Simulation summary

At the ωB97X-D3(BJ) level, gaseous TaCl2Br3⁻ (doublet, anion of: tribromodichlorotantalum) shows an E_ZPE of 0.127 eV, a lowest harmonic frequency of 39 cm^-1 and an ω_max (harmonic) of 376 cm^-1.

According to r²SCAN+rVV10, clean amorphous InGaZnO4 with adsorbed O2 (molecularly adsorbed at 0.86 per nm²) (remark: not checked against measurements; one small patch, and a learned potential made the glass) has an adsorption energy E_ads (negative = exothermic) of -0.30 eV.

At the scalar-relativistic PBE0 level, a free pair of neutral silicon and tellurium atoms (lowest-energy state found, with respect to the isolated atoms) (remark: not checked against measurements) shows an interaction potential at an internuclear distance of 0.25 Å of 7757.3 eV, an interaction potential at an internuclear distance of 0.3 Å of 5175.0 eV, an interaction potential at an internuclear distance of 0.35 Å of 3583.6 eV, an interaction potential at an internuclear distance of 0.4 Å of 2525.3 eV, an interaction potential at an internuclear distance of 0.45 Å of 1827.1 eV and an interaction potential at an internuclear distance of 0.5 Å of 1358.4 eV.

According to r²SCAN+rVV10 with PBEsol's Born charges and ε∞, a TiO2/SnO2 superlattice (anatase structure, (100) orientation) (1 and 1 cation planes in turn, stress-free, space group Pmma, the ideal anatase cell's axes, single domain at 0 K and fixed strain) (remark: this method missed its lab check) has an effective dielectric permittivity across the layers for a field swing of ±1 MV/cm of 59.9, an electric-field-induced polarisation along the stacking direction at 1 MV/cm of 5.22 μC cm⁻² and an out-of-plane ESD at 1 MV/cm of 2.47 J/cm³.